First-principles data

Task: estimate the an independent-particle absorption spectrum (r2SCAN+D4, shifted to HSE06's gap) result for TiGeTe2Se (Pnma) (gap: HSE06, wavelength: 589, thickness: 500).
Answer: calculated absorption onset offset E$_{onset}$ − E$_g$ 0.08 eV, spread in the absorption edge across light polarizations 0.04 eV, optical absorption coefficient α at 589 nm 31.49 per μm, maximum theoretical power conversion efficiency (PCE) of a solar absorber layer 500 nm thick 11.2 %, refractive index n (λ = 589 nm) 3.08 and double refraction for 589 nm light 0.538

Task: estimate the PBEsol+DMFT at 600 K, paramagnetic result for Fe$_2$Mn$_2$O$_5$F$_3$ (Amm2) (double counting: following, kelvin: 600).
Answer: paramagnetic DFT+DMFT gap 1.6 eV, largest long-lived local moment along one axis in paramagnetic DMFT 4.7 μ_B and largest unscreened (instantaneous) local moment along one axis within DMFT 4.76 μ_B

In the lab, ThS2O8 (phase not stated) shows a density of 4.225 g/cm³ (290 K).
Task: estimate the r2SCAN+rVV10 result for ThS$_2$O$_8$ (I4/m).
Answer: density ρ 4.24 g/cm³, energy relative to the most stable decomposition products 24 meV per atom and E$_{coh}$ 5.48 eV atom⁻¹

Task: estimate the DFT-r2SCAN result for Cu$_2$AsO$_4$ (I$\bar{4}$2m).
Answer: shear modulus G 28 GPa and E-modulus 74 GPa